{"formula": "Sr-substituted rocksalt CaO (1 Sr_Ca per 16-f.u. cell)", "case": "all stresses zero, Im-3m, pseudo-cubic a ≤ b ≤ c", "xc": "LDA", "remark": "the same calculation in r2SCAN+rVV10 missed its lab check", "soft-mode frequency along the a axis [cm^-1]": 271, "polar soft-mode frequency ωSM along b [cm^-1]": 271, "soft phonon frequency for polarization along c [cm^-1]": 271, "fraction of the a-axis ionic permittivity due to the soft mode": 0.83, "Δε_soft/ε_ion along b": 0.83, "ratio of the soft-mode dielectric strength to the ionic permittivity along c": 0.83}
{"formula": "Ga/V co-substituted rutile TiO2 (1 Ga and 1 V per 16 f.u., each replacing one Ti)", "case": "most stable of the configurations tested, unstressed, monoclinic Cm, axes as in ideal rutile with a ≤ b", "xc": "PBEsol", "remark": "the same calculation in r2SCAN+rVV10 missed its lab check; the cell is polar, so this may be a frozen ferroelectric's response; undoped rutile TiO2 comes out much too soft", "soft-mode frequency along the a axis [cm^-1]": 63, "polar soft-mode frequency ωSM along b [cm^-1]": 63, "soft phonon frequency for polarization along c [cm^-1]": 64, "fraction of the a-axis ionic permittivity due to the soft mode": 0.48, "Δε_soft/ε_ion along b": 0.48, "ratio of the soft-mode dielectric strength to the ionic permittivity along c": 0.49}
{"formula": "Ruddlesden-Popper Sr5Ti4O13 with 1 K for Sr and 1 Ta for Ti in 2 formula units", "case": "lowest arrangement found, stress-free, space group C2, the ideal Ruddlesden-Popper cell's axes a ≤ b", "xc": "PBEsol", "remark": "the same calculation in r2SCAN+rVV10 missed its lab check; the cell is polar, so this may be a frozen ferroelectric's response", "soft-mode frequency along the a axis [cm^-1]": 44, "polar soft-mode frequency ωSM along b [cm^-1]": 46, "soft phonon frequency for polarization along c [cm^-1]": 222, "fraction of the a-axis ionic permittivity due to the soft mode": 0.14, "Δε_soft/ε_ion along b": 0.20, "ratio of the soft-mode dielectric strength to the ionic permittivity along c": 0.12}
{"formula": "perovskite SrTiO3:Ba,Hf (4 Ba_Sr + 4 Hf_Ti per 8 f.u.)", "case": "unstressed Cc phase, one quasi-random configuration, a ≤ b ≤ c in the pseudocubic frame", "xc": "LDA", "remark": "the same calculation in r2SCAN+rVV10 missed its lab check; the cell is polar, so this may be a frozen ferroelectric's response; omits the quantum motion that keeps real SrTiO3 non-polar", "soft-mode frequency along the a axis [cm^-1]": 70, "polar soft-mode frequency ωSM along b [cm^-1]": 183, "soft phonon frequency for polarization along c [cm^-1]": 183, "fraction of the a-axis ionic permittivity due to the soft mode": 0.12, "Δε_soft/ε_ion along b": 0.14, "ratio of the soft-mode dielectric strength to the ionic permittivity along c": 0.14}
{"formula": "rock-salt CaO with 4 Be for Ca in 16 formula units", "case": "one quasi-random cell, stress-free, space group P1, pseudocubic axes a ≤ b ≤ c", "xc": "r2SCAN+rVV10", "remark": "this method missed its lab check", "soft-mode frequency along the a axis [cm^-1]": 366, "polar soft-mode frequency ωSM along b [cm^-1]": 226, "soft phonon frequency for polarization along c [cm^-1]": 329, "fraction of the a-axis ionic permittivity due to the soft mode": 0.08, "Δε_soft/ε_ion along b": 0.07, "ratio of the soft-mode dielectric strength to the ionic permittivity along c": 0.14}
{"formula": "perovskite SrHfO3 with 1 Bi for Sr and 1 Na for Sr in 8 formula units", "case": "lowest arrangement found, stress-free, space group Pm, pseudocubic axes a ≤ b ≤ c", "xc": "LDA", "remark": "the same calculation in r2SCAN+rVV10 missed its lab check; functionals give different space groups; the cell is polar, so this may be a frozen ferroelectric's response", "soft-mode frequency along the a axis [cm^-1]": 55, "polar soft-mode frequency ωSM along b [cm^-1]": 48, "soft phonon frequency for polarization along c [cm^-1]": 34, "fraction of the a-axis ionic permittivity due to the soft mode": 0.20, "Δε_soft/ε_ion along b": 0.29, "ratio of the soft-mode dielectric strength to the ionic permittivity along c": 0.52}
{"formula": "perovskite SrZrO3:Mg,W (1 Mg_Zr + 1 W_Zr per 8 f.u.)", "case": "most favorable arrangement found, cell and ions relaxed, space group P-1, referred to pseudo-cubic axes a ≤ b ≤ c", "xc": "r2SCAN+rVV10", "remark": "this method missed its lab check", "soft-mode frequency along the a axis [cm^-1]": 86, "polar soft-mode frequency ωSM along b [cm^-1]": 89, "soft phonon frequency for polarization along c [cm^-1]": 86, "fraction of the a-axis ionic permittivity due to the soft mode": 0.21, "Δε_soft/ε_ion along b": 0.19, "ratio of the soft-mode dielectric strength to the ionic permittivity along c": 0.11}
{"formula": "anatase TiO2 co-doped with 1 V on Ti and 1 N on O sites per 16 formula units", "case": "lowest-energy configuration found, zero stress, space group Pm, axes of the ideal anatase cell with a ≤ b", "xc": "r2SCAN+rVV10", "remark": "this method missed its lab check", "soft-mode frequency along the a axis [cm^-1]": 247, "polar soft-mode frequency ωSM along b [cm^-1]": 245, "soft phonon frequency for polarization along c [cm^-1]": 339, "fraction of the a-axis ionic permittivity due to the soft mode": 0.77, "Δε_soft/ε_ion along b": 0.16, "ratio of the soft-mode dielectric strength to the ionic permittivity along c": 0.64}